First-principles data

TASK run on Cd3BeS4 (P-43m, cubic) finished: TASK-calculated energy separation between the lowest direct gap and the fundamental gap = 0.02 eV
TASK run on M'-lutetium orthotantalate (P2/c, monoclinic) finished: TASK-calculated energy separation between the lowest direct gap and the fundamental gap = 0.31 eV